Gd$_2$Cu$_2$In (P4/mbm, #127) by DFT (r2SCAN) => electric field gradient (EFG) V$_{zz}$ at gadolinium nuclei 5.67 ×10²¹ V/m², asymmetry parameter of the electric field gradient at Gd 0.75, Gd quadrupolar coupling constant C$_Q$ (absolute value) 174 MHz, highest NQR transition frequency for Gd 94.9 MHz, electric field gradient (EFG) V$_{zz}$ at copper nuclei 4.45 ×10²¹ V/m², asymmetry parameter of the electric field gradient at Cu 0.55